- Sc2SnAs (R-3m): SevenNet-0 (machine-learned potential) (remark: without LO-TO splitting) ω_max(Γ) 205 1/cm
- rhombohedral YTlSTe (R3m): HSE06 hybrid DFT bulk modulus K 28 GPa
- rhombohedral BaBi2ZrO6 (R-3), at 3 GPa: HISS+SOC calculated minimum vertical band gap 4.098 eV
- orthorhombic dicobalt carbide (Pnnm): r2SCAN meta-GGA resistivity ρ at 300 K 12.1 micro-ohm cm
- rhombohedral Mg3ZnTi2O8 (R-3m): SevenNet-l3i5 (machine-learned potential) elastic tensor component C44 57.16 GPa, Poisson's ratio (Voigt–Reuss–Hill average) 0.314, polycrystalline P-wave velocity 7.695 km s⁻¹, isotropic aggregate VS 4.004 km s⁻¹, Debye temperature from elastic wave velocities 601.5 K
- monoclinic gold monosulfide (C2/m), -0.75% biaxial strain in the (100) plane: B3PW91 calculated E_gap 1.84 eV
- triclinic Os2AlInO8 (P-1): PBEsol+SOC density of states within about 0.4 eV of the Fermi energy 0.495 states/eV per atom, maximum atom-resolved spin moment 0.482 μB, magnitude of the largest atomic orbital magnetic moment 0.014 μB, OsAlO4–OsInO4 mixing energy (P21/c endmembers as reference) 19.97 meV atom⁻¹
- trigonal Hf2SSe2Te (P3m1), +1.5% uniaxial strain along [11-20], other dimensions held: r²SCAN+D3(BJ) mean nearest-neighbour distance 2.660 Å, shortest bond length from Se to its first coordination sphere 2.647 Å, longest Se bond length in the first coordination shell 2.698 Å